Computed values

With PBE0-D3(BJ)//ωB97X-D3(BJ), we obtain for the reaction POI2(g) + e⁻ → PI2⁻(g) + O(g) (remark: not checked against measurements) a thermochemical threshold at 0 K of 2.85 eV.
With PBE0-D3(BJ)//ωB97X-D3(BJ), we obtain for the reaction SiH2(NH2)2(g) + e⁻ → SiH2(NH2)⁺(g) + NH2(g) + 2e⁻ (remark: not checked against measurements) a thermochemical threshold at 0 K of 11.15 eV.
Calculations on the gas-phase ion-pair formation e⁻ + RuH(PF3)2 → Ru(PF3)2⁺ + H⁻ + e⁻ with PBE0-D3(BJ)//ωB97X-D3(BJ) (remark: not checked against measurements) yield a thermochemical threshold at 0 K of 9.30 eV.
Calculations on the reaction RuHF2(g) + e⁻ → RuHF⁻(g) + F(g) with B2GP-PLYP-D3(BJ)//ωB97X-D3(BJ) (remark: not checked against measurements) yield a thermochemical threshold at 0 K of 2.85 eV.
Calculations on the electron-induced dipolar dissociation of gaseous HCN into CH⁻ and N⁺ (parent molecule: hydrogen cyanide) with B2GP-PLYP-D3(BJ)//ωB97X-D3(BJ) (remark: not checked against measurements) yield a thermochemical threshold at 0 K of 22.92 eV.
With PBE0-D3(BJ)//ωB97X-D3(BJ), we obtain for dissociative electron attachment to gas-phase Ti(SH)2 producing Ti(SH)⁻ and SH (remark: not checked against measurements) a thermochemical threshold at 0 K of 2.78 eV.
With B2GP-PLYP-D3(BJ)//ωB97X-D3(BJ), we obtain for the gas-phase ion-pair formation e⁻ + Hf(NMe2)2(NEtMe) → Hf(NMe2)2⁻ + NEtMe⁺ (rearranged) + e⁻ (remark: not checked against measurements) a thermochemical threshold at 0 K of 9.00 eV.
With CCSD(T)//ωB97X-D3(BJ), we obtain for the gas-phase dissociative ionization e⁻ + TiCl(OMe)2 → TiCl(OMe)⁺ + OCH3 + 2 e⁻ (remark: not checked against measurements) a thermochemical threshold at 0 K of 12.00 eV.